Calculations on W2 cluster adsorbed on monolayer WS2 (unreacted adsorbed state) with r2SCAN+rVV10 (remark: this method missed its lab check; rests on an intact structure that is metastable against reacting with the surface) yield an energy of the heaped or upright form less the flat-lying form of 0.14 eV.

With GGA-PBEsol, we obtain for the hcp Ru(0001) / Si-terminated fluorite CoSi2(111) junction (bottom-to-top order, 13:7 surface-cell match, maximum strain 1%, 5° twist between close-packed rows of successive crystals) (remark: the same calculation in r2SCAN missed its lab check; an idealized interface) a work of adhesion (between the lower Ru and the upper CoSi2) of 4.14 J/m².